Formula  Space group  System  Method  Work function [eV]
FeNb3S6  P6322  (0001) surface, ending in Fe over 3 S  r2SCAN  3.1
L10 MnAl (001) surface  -  top layer Mn, then Al  r2SCAN  3.7
Mn5Si3-type Zr5Si3 (10-11) surface  -  top layer a half layer of Zr, then Si  r2SCAN  3.3
Ta2P (110) surface  Pnnm  top layer Ta, then Ta and P  r2SCAN  3.8